Calculated properties

PW91 gives a nanosheet of NiSnBr6 (space group R3) (2 layers) a net magnetization of 0.25 Bohr magnetons per atom. BLYP predicts that the (100) face of MnCoSi (space group Pnma) (5.6 Å film) has a net magnetization of 1.30 Bohr magnetons per atom. HSE gives the (010) face of chromium(II) fluoride (space group P21/c) (9.3 Å film) a net magnetization of 1.33 Bohr magnetons per atom. GGA-PBEsol predicts that the (111) face of L12 CuNi3 (6.0 Å film) (remark: doubtful) has a net magnetization of 0.45 Bohr magnetons per atom. r²SCAN predicts that a film, in (110) orientation, of CoFe (about 10 Å thick, with Pt for the outermost Fe) has a net magnetization of 1.90 Bohr magnetons per atom. GGA-PBEsol gives a nanosheet of iron(II) iodide (space group P-3m1) (2 layers) a net magnetization of 1.33 Bohr magnetons per atom. revTPSS gives TiVO4 (space group P21/m) a net magnetization of 0.17 Bohr magnetons per atom. revPBE gives the (110) face of L10 CoPt (5.6 Å film) a net magnetization of 1.24 Bohr magnetons per atom. LDA gives the (001) face of KFeSe2 (space group C2/c) (7.8 Å film) (remark: not the ground state) a net magnetization of 0.62 Bohr magnetons per atom. HSEsol gives the (11-20) surface of LiCrPBr (space group P3m1) (3.5 Å film) a net magnetization of 0.75 Bohr magnetons per atom. r²SCAN gives the (001) face of Pd3Ni (space group C2/c) (8.8 Å film) a net magnetization of 0.52 Bohr magnetons per atom. GGA-PBEsol predicts that MnCoNi (space group P3m1) (remark: doubtful) has a net magnetization of 0.34 Bohr magnetons per atom. GGA-PBEsol predicts that a (111) film of Fe (about 12 Å thick) has a net magnetization of 2.27 Bohr magnetons per atom. GGA-PBEsol predicts that a film, in (001) orientation, of FeMoSi2 (about 9 Å thick (on the ordered crystal's own axes)) has a net magnetization of 0.34 Bohr magnetons per atom. r²SCAN gives the (11-20) face of CoAg (space group P-6m2) (9.3 Å film) a net magnetization of 0.92 Bohr magnetons per atom. LAK gives Fe3CoNi4B4 (space group Amm2) a net magnetization of 0.82 Bohr magnetons per atom.